* AlN, substitutional Co on the Al site (Co_Al), charge -2, spin 1, about C1 symmetry, nucleus: Al with 4 N at 1.81 to 1.92 Å, 3.15 Å from the atom with the most spin: DFT-HSE06 (remark: the isotropic part lacks core polarization) principal ²⁷Al hyperfine coupling of smallest magnitude 2.83 MHz, principal ²⁷Al hyperfine coupling of second-largest magnitude 3.02 MHz, aluminum-27 A-tensor principal value with the largest magnitude 4.86 MHz